Computed values

1. bare AlN (10-10) substrate, surface Al atom (bonded to 3 N, and to O of the adsorbate; level with the adsorbate-free surface's top heavy atom) beside reacted AlMe2(OiPr) (split into C4H10AlO (on Al and N) and CH3 (on Al)), coverage = 0.59/nm2: r2SCAN ΔSCF on r2SCAN+rVV10 geometries (remark: its lab check passed, but had no case like this; other products may be lower) Al 2p3/2 binding energy shift relative to the substrate peak 0.43 eV, Al 2p3/2 CLS in the initial-state approximation, relative to the substrate peak 0.24 eV, relaxation contribution to the Al 2p3/2 chemical shift with respect to the substrate peak 0.19 eV